| Compound | Symmetry | System | Functional | Remark | Magnetic moment [μ_B/atom] |
|---|---|---|---|---|---|
| hexagonal I3Np(0001) surface | P6_3/m | film 9.1 angstroms in thickness | optPBE-vdW | not the ground state | 1.00 |
| rhombohedral Cu3Ni2Pt | R-3m | - | r2SCAN+rVV10 | - | 0.22 |
| rhombohedral IrO12Sc6 | R-3 | - | optB88-vdW | - | 0.16 |
| tetragonal CoGaMn(100) surface | I4mm | film 5.9 angstroms in thickness | HSE12 | - | 1.95 |
| monoclinic CuF6Zr | C2/m | - | r²SCAN | - | 0.12 |
| cubic MnSb2 | Pa-3 | - | MS-PBEl | - | 1.02 |
| trigonal Ni5Pd(10-10) surface | P-3m1 | film 6.6 angstroms in thickness | PBEsol | - | 0.65 |
| orthorhombic C4MoSi3 | Fmm2 | - | LDA | - | 0.00 |